A (110)-oriented slab of TaNbVW (around 11 angstroms thick, outermost niobium swapped out for hafnium) was studied in HSE06 hybrid DFT, where its density of electronic states g(E) within roughly 0.2 eV on either side of the Fermi level equals 0.996 states/eV per atom. Within DFT (PBEsol), the (100) surface of Y₂Pt₂Sn in P4/mbm, no. 127 (thickness t = 7.6 Å) is found to have a density of electronic states g(E) within roughly 0.2 eV on either side of the Fermi level of 0.611 states/eV per atom.